First-principles data

Compound & System & Functional & Remark & σ_surf along the 5.75 Å cell vector (tension-positive convention) [N/m] & Surface stress component perpendicular to the 5.75 Å axis (positive in tension) [N/m] & Magnitude of the surface shear stress along the 5.75 Å cell edge [N/m] \\
\hline
freestanding rutile-type GeO2 (P42/mnm) nanosheet with (110) faces and a thickness of 4 cation layers & 2×1 supercell, 2 HF adsorbed on each surface per 36 Å² cell & r2SCAN+rVV10 & not checked against measurements & -0.36 & 1.97 & 0.00 \\